β-SiC by rev-vdW-DF2 → relative energy E_rel (reference: P3m1 structure) -793.2 meV/atom